rSCAN gives PdY in Pm-3m, no. 221 (remark: doubtful: it includes the strain energy of another functional's geometry) a structural energy difference relative to the Cmcm form of 42.62 meV per atom.

r2SCAN+rVV10 gives FeHf2Si in Pmmn, no. 59 (remark: doubtful: it includes the strain energy of another functional's geometry) a structural energy difference relative to the Cmcm form of 29.03 meV per atom.

LDA+SOC gives FeHf3 in P4/mmm, no. 123 (remark: doubtful: it includes the strain energy of another functional's geometry) a structural energy difference relative to the Cmcm form of 70.16 meV per atom.

PBEsol+D3 predicts that Cs3FH2 in Immm, no. 71 has a structural energy difference relative to the Cmcm form of -0.11 meV per atom.

SCAN predicts that CaNiSi2 in R-3m, no. 166 (remark: doubtful: it includes the strain energy of another functional's geometry) has a structural energy difference relative to the Cmcm form of 23.77 meV per atom.

RPA@r2SCAN predicts that scandium disilicide (ScSi2) in I4/mmm, no. 139 has a structural energy difference relative to the Cmcm form of 255.2 meV per atom.

AM05 predicts that CV3 in Pmmn, no. 59 (remark: doubtful: it includes the strain energy of another functional's geometry) has a structural energy difference relative to the Cmcm form of 46.82 meV per atom.

HSE06 hybrid DFT predicts that InLa2Te in Pmmm, no. 47 (remark: doubtful: it includes the strain energy of another functional's geometry) has a structural energy difference relative to the Cmcm form of 99.42 meV per atom.

LDA (VWN) gives copper peroxide (CuO2) in I41/amd, no. 141 (remark: doubtful: it includes the strain energy of another functional's geometry) a structural energy difference relative to the Cmcm form of 11.95 meV per atom.

SCAN gives CoLu in R-3m, no. 166 (remark: doubtful: it includes the strain energy of another functional's geometry) a structural energy difference relative to the Cmcm form of 390.4 meV per atom.

DFT-LDA predicts that CePt in Pm-3m (remark: doubtful: it includes the strain energy of another functional's geometry) has a structural energy difference relative to the Cmcm form of 124.0 meV per atom.

DFT-LDA predicts that AlCu in Pm-3m, no. 221 (remark: doubtful: it includes the strain energy of another functional's geometry) has a structural energy difference relative to the Cmcm form of 34.22 meV per atom.

vdW-DF-cx predicts that CoCuTi in P4/nmm, no. 129 (remark: doubtful: it includes the strain energy of another functional's geometry) has a structural energy difference relative to the Cmcm form of 76.74 meV per atom.

DFT (PBEsol) predicts that lithium tantalate (LiTaO3) in P4/mbm, no. 127 has a structural energy difference relative to the Cmcm form of -100.0 meV per atom.